Calculated properties

[HSE06 on r²SCAN+rVV10 geometries] R-type MoSe₂ homobilayer with AbA BcB stacking, out-of-plane pressure of 4 GPa, stacking labeled bottom to top, anions in uppercase (remark: not checked against measurements): splitting of the top two valence bands at K = 108 meV, mean electrostatic potential at the upper layer's atoms minus the lower's = -90.5 mV